Simulation summary

Calculations on the band of the antisymmetric Si-H stretch of SiH3 bonded to Si (one mode per cell) at the reacting site after the step Si2H6(g) → Si2H5* + H* (at two bonded surface atoms (bare Ge and bare Ge)) on H-terminated Si(110) (apart from the reaction site) (1.3 nm² per periodic cell) with r²SCAN+rVV10 (remark: the product may have lower forms) yield a harmonic wavenumber of 2227 cm-1, an anharmonic wavenumber (Morse estimate) of 2149 cm-1 and a harmonic wavenumber with D in place of H of 1609 cm-1.

Calculations on the hydrogen-carbon pair (H_i–C_Si) in β-trisilicon tetranitride (charge +1, C1 symmetry, local vibrational mode: the 2nd highest of 5, mainly a stretch of N-C) with HSE06 at r²SCAN's lattice yield a harmonic wavenumber of 1325 cm-1.

With PBEsol, we obtain for the band of the O-H stretch of hydrogen-bonded OH bonded to Mo and Si (one mode per cell) at the reacting site after the step Mo(CO)6 → Mo(CO)5* + CO on α-cristobalite SiO2(101) surface with 4.9 single silanol groups per nm² (1.6 nm² per periodic cell) (remark: such values missed their lab check in r2SCAN+rVV10; the product may have lower forms) a harmonic wavenumber of 3267 cm-1.

With r²SCAN+rVV10, we obtain for the band of the symmetric Si-C stretch of CH3 bonded to Si (one mode per cell) at the reacting site after the step O-H* + SiMe3(NMe2) → O-SiMe3* + HNMe2 on hydroxylated monoclinic HfO2(-111), with 2.3 terminal OH and 2.3 bridging OH per nm² (1.3 nm² cell) (remark: such values missed their lab check in r2SCAN+rVV10; the product may have lower forms) a harmonic wavenumber of 618 cm-1 and a harmonic wavenumber with D in place of H of 546 cm-1.

Calculations on Si on Ga's site next to interstitial H in beta-Ga2O3 (C2/m) (charge 0, at a 4-fold site of Ga, C1 symmetry, local vibrational mode: the 4th highest of 5, mainly a stretch of O-Si) with r²SCAN (remark: its lab check passed, but had no case like this; may lie within the host's longitudinal optical band) yield a harmonic wavenumber of 843 cm-1, a harmonic wavenumber (³⁰Si in place of ²⁸Si at the defect's Si) of 836 cm-1 and a harmonic wavenumber (¹⁸O in place of ¹⁶O at an O 1.70 Å from the defect's Si) of 826 cm-1.

Calculations on the band of the rock of SiH3 bonded to O (the lower in wavenumber of 2 such; one mode per cell) at the reacting site after the step O-H* + SiH3(NSi2H6) → O-SiH3* + disilazane on hydroxylated α-Al2O3(0001), with 15.3 bridging OH per nm² (1.4 nm² cell) with r²SCAN+rVV10 (remark: such values missed their lab check in r2SCAN+rVV10; the product may have lower forms) yield a harmonic wavenumber of 758 cm-1 and a harmonic wavenumber with D in place of H of 584 cm-1.

Calculations on the chlorine-boron pair (Cl_C–B_C) in 4H-carborundum (P63mc) (4H polytype, charge +2, Cs symmetry, local vibrational mode: the only one, mainly a stretch of Si-B) with RPBE at r²SCAN's lattice (remark: may lie within the host's longitudinal optical band) yield a harmonic wavenumber of 981 cm-1.

Calculations on the band of the rock of CH3 bonded to N (the 2nd highest in wavenumber of 3 such; 3 modes per cell) at the reacting site after the step O-H* + Hf(NMe2)4 → O-Hf(NMe2)3* + HNMe2 on (OH + H)/Ge(100)-(2×1) with one pair on every dimer and all pairs oriented alike along the row (1.3 nm² per periodic cell) with PBEsol (remark: the product may have lower forms) yield a harmonic wavenumber (intensity-weighted mean) of 1105 cm-1.

With RPBE at r²SCAN's lattice, we obtain for O on N's site in wurtzite GaN (P63mc) (charge +1, C3v symmetry, local vibrational mode: the 2nd highest of 2, in a phonon gap) (remark: its lab check passed, but had no case like this) a harmonic wavenumber of 425 cm-1.